compound & symmetry & functional & calculated largest energy gap near the Fermi level [eV] & calculated highest occupied to lowest unoccupied eigenvalue gap [eV] \\
\hline
WMo3O12 & Pm & r2SCAN+rVV10 & 1.702 & 1.702 \\